{"formula": "Ag8CuNi", "sg": "Cmmm", "case": "+3% equibiaxial strain in (001)", "xc": "PBEsol", "remark": "without LO-TO splitting", "highest-frequency Γ mode without LO–TO splitting [cm⁻¹]": 204}